DFT results

## Be$_2$Ge$_2$PBiAs$_2$ (C2, No. 5)
PET-OMat-S (machine-learned potential) results
enthalpy of formation: -0.06 eV per atom